DFT results

r²SCAN+rVV10 run on RbPdPuTe3 (P2_1/m, No. 11) finished: average QTAIM atomic volume of Rb = 28.6 Å³, average QTAIM atomic volume of Pd = 21.3 Å³, average QTAIM atomic volume of Pu = 21.9 Å³, average QTAIM atomic volume of Te = 43.0 Å³
r2SCAN run on Y2V4Fe3C3 (C2/c, No. 15) finished: average QTAIM atomic volume of Y = 13.7 Å³, average QTAIM atomic volume of V = 10.3 Å³, average QTAIM atomic volume of Fe = 17.9 Å³, average QTAIM atomic volume of C = 12.2 Å³
r²SCAN+rVV10 run on C14H16O2 (P-1, No. 2) finished: average QTAIM atomic volume of C = 8.2 Å³, average QTAIM atomic volume of H = 6.6 Å³, average QTAIM atomic volume of O = 15.6 Å³
r2SCAN run on Sr2Cu3Al6 (P-62m, No. 189) finished: average QTAIM atomic volume of Sr = 18.7 Å³, average QTAIM atomic volume of Cu = 26.1 Å³, average QTAIM atomic volume of Al = 17.1 Å³